Simulation summary

β-Si3N4, Ge_Si–P_Si center by hybrid DFT (HSE06) (remark: Ge_Si–P_Si(-5) has rearranged away from the named sites; some electrons of Ge_Si–P_Si(-5) may be the host's own; Ge_Si–P_Si(-5) may not be converged) => metastable transition level ε(4-/5-) measured from the VBM 5.17 eV, metastable transition level ε(4-/5-) measured down from the CBM 0.61 eV
α-quartz SiO2 (space group P3221), N_O–H_i center by DFT (r2SCAN) (remark: N_O–H_i(-2) is lower with its parts further apart) => metastable transition level ε(-/2-) measured from the VBM 5.45 eV
beta-Ga2O3 (space group C2/m), C_O–In_Ga center by DFT (r2SCAN) (remark: the host may rearrange around C_O–In_Ga(+2)) => metastable transition level ε(2+/+) measured from the VBM 1.49 eV
GaSb, H_i by hybrid DFT (HSE06) (remark: the host may rearrange around H_i(-1)) => metastable transition level ε(0/-) measured from the VBM 0.17 eV, metastable transition level ε(0/-) measured down from the CBM 0.59 eV
InGaZnO4 (space group P2/m), N_O–V_O center, an ordered alloy by DFT (r2SCAN) (remark: the host may rearrange around N_O–v_O(+4); N_O–v_O(+4) may not be converged) => metastable transition level ε(5+/4+) measured from the VBM -0.73 eV, metastable transition level ε(4+/3+) measured from the VBM 0.17 eV
baddeleyite-type HfO2, C_O–In_Hf center by hybrid DFT (HSE06) (remark: the host may rearrange around C_O–In_Hf(+5)) => metastable transition level ε(5+/4+) measured from the VBM 2.95 eV, metastable transition level ε(5+/4+) measured down from the CBM 2.74 eV
HfSiO4 (space group I41/amd), B_Si–N_O center by hybrid DFT (HSE06) => metastable transition level ε(3+/2+) measured from the VBM 2.16 eV, metastable transition level ε(3+/2+) measured down from the CBM 5.08 eV, metastable transition level ε(0/-) measured from the VBM 2.47 eV, metastable transition level ε(0/-) measured down from the CBM 4.77 eV
InP, N_P–V_In center by DFT (r2SCAN) (remark: N_P–v_In can rearrange into a lower defect) => metastable transition level ε(-/2-) measured from the VBM 0.42 eV
zircon (ZrSiO4), F_O by DFT (r2SCAN) (remark: the host may rearrange around F_O(-1)) => metastable transition level ε(0/-) measured from the VBM 4.23 eV
zinc-blende Si0.5Ge0.5, B_Ge–F_i center, an ordered alloy by DFT (r2SCAN) (remark: B_Ge–F_i can rearrange into a lower defect) => metastable transition level ε(-/2-) measured from the VBM 0.33 eV
sapphire (Al2O3), C_Al–Zr_Al center by DFT (r2SCAN) => metastable transition level ε(2+/+) measured from the VBM 3.38 eV
C (space group Fd-3m), Al on C's site next to interstitial C by DFT (r2SCAN) (remark: Al_C–C_i(+2) has rearranged away from the named sites) => metastable transition level ε(2+/+) measured from the VBM 0.95 eV